Calculated properties

- MnNiSeTe (space group P3m1): DFT (PBE) density of states within about 0.2 eV of the Fermi level 0.473 states/eV per atom, mean Fermi velocity 3.905 10⁵ m/s, spin polarisation near the Fermi level 37.81 %, largest spin moment on one atom 3.704 μB
- Nb<sub>3</sub>MoCo<sub>8</sub> (space group P-4m2): MACE-MPA-0 (machine-learned potential) shear modulus (Hill average) 73.64 GPa, Young's modulus (Hill average) 199.3 GPa, highest zone-centre vibration of the computed cell 310.8 cm⁻¹, energy of mixing from NbCo2 and MoCo2 in the Fd-3m structure -4.043 meV/atom
- Hf<sub>3</sub>Nb<sub>5</sub>C<sub>8</sub> (space group Amm2): PET-MAD-S 1.6 (machine-learned potential) bulk modulus 264 GPa
- Al2CS (space group R3m), (11-20) surface, 10.4 Å film: r2SCAN meta-GGA calculated smallest direct gap 1.286 eV
- MnP-type palladium monogermanide(010), t<sub>film</sub> = 3.6 Å: PET-OMAD-S (machine-learned potential) surface energy 1.11 J/m²
- In<sub>2</sub>Ga<sub>2</sub>SSe<sub>3</sub> (space group P3m1): B3LYP calculated widest gap near the Fermi level 1.697 eV, calculated gap between filled and empty levels 1.697 eV
- La<sub>5</sub>Sn<sub>3</sub>I (space group P6<sub>3</sub>/mcm): WC density of states within about 0.4 eV of the Fermi level 0.852 states/eV per atom
- Hf2CN (space group P4/mmm): r2SCAN meta-GGA density of states within about 0.4 eV of the Fermi level 0.209 states/eV per atom